Compound, Space group, Theory, Remark, Result
In₂GeTe, I4̄2d, PBEsol, -, Voigt–Reuss–Hill shear modulus 19.04 GPa; VRH-averaged elastic modulus E 49.59 GPa; single-crystal elastic constant C11 57.84 GPa; single-crystal elastic constant C12 34.21 GPa; single-crystal elastic constant C13 33.01 GPa; single-crystal elastic constant C33 60.13 GPa
Ga₄Ti₂Y, I4/mmm, AM05, -, heat of formation -0.60 eV per atom
ZnPtSr, P6₃/mmc, HSE06, doubtful, average DOS within approximately ±0.2 eV of the Fermi level 0.339 states/eV per atom
Ga₂Al₃PAs₄, Imm2, GFN1-xTB (tight binding), -, lowest ω_opt(Γ) (< 0 if imaginary) 54.58 1/cm